First-principles data

With LAK on r²SCAN geometries, we obtain for an O atom (bonded to 1 In, 2 Ga and 1 Zn at 1.89 to 2.44 Å) in amorphous indium gallium zinc oxide with an atomic ratio of In:Ga:Zn = 4:1:1 (quenched structure 6, no defects) (remark: such values missed their lab check; a learned potential made the glass) a ¹⁷O quadrupole coupling constant (C_Q) of 1.67 MHz.

Calculations on an O atom (bonded to 1 Ga and 2 Zn; 3.10 Å from the defect) at an O vacancy with one H 3.4 Å away (charge -1; as H on metal; the missing O was bonded to 1 Ga and 3 Zn; the metals nearest to the vacant site are Zn at 1.5 Å, Ga at 1.6 Å, Zn at 2.8 Å, Zn at 3.3 Å and Zn at 3.4 Å) in amorphous indium gallium zinc oxide with an atomic ratio of In:Ga:Zn = 1:1:2 with LAK on r²SCAN geometries (remark: such values missed their lab check; a learned potential made the glass; metals trap two of the electrons, and in HSE06 such forms are almost never as stable as charge +1) yield a ¹⁷O quadrupole coupling constant (C_Q) of 4.81 MHz.

With HSE06 on r²SCAN geometries, we obtain for an O atom (bonded to 3 In and 1 Zn; 2.80 Å from the defect) at an O vacancy holding one H (charge -1; as H on metal; the missing O was bonded to 4 In; nearest metals In at 2.1 Å, In at 2.1 Å, In at 2.5 Å, In at 2.6 Å and In at 2.8 Å) in amorphous In-Ga-Zn oxide (In:Ga:Zn = 3:1:1) (remark: such values missed their lab check; a learned potential made the glass; it may ionize in a larger cell; metals trap two of the electrons, and in HSE06 such forms are almost never as stable as charge +1) a ¹⁷O quadrupole coupling constant (C_Q) of -1.70 MHz.

Calculations on an O atom (bonded to 2 Ga and 1 Zn; 2.41 Å from the defect) at an O vacancy holding two H (charge +2; as one H on metal and a hydroxyl; the missing O was bonded to 3 Ga; nearest metals Ga at 1.9 Å, Ga at 2.0 Å, Ga at 2.1 Å, Zn at 3.0 Å and Ga at 3.1 Å) in a-GaZnO (Ga:Zn = 5:1) with LAK on r²SCAN geometries (remark: such values missed their lab check; a learned potential made the glass) yield a ¹⁷O quadrupole coupling constant (C_Q) of 4.87 MHz.